Computed values

Crystal  Method  Shortest interatomic distance to Pt at the top of the lowest hopping barrier [angstrom]  h_TS of the easiest hop (zero at the clean surface's outermost atom) [angstrom]  Bader charge at the saddle point for the most favorable hop [e]  Magnitude of the adatom's Hirshfeld magnetic moment (spin only) at the easiest hop's transition state [μ_B]
isolated Ir adatom on Pt(111) under 3% biaxial compressive strain  r2SCAN+rVV10  2.46  1.91  0.17  1.56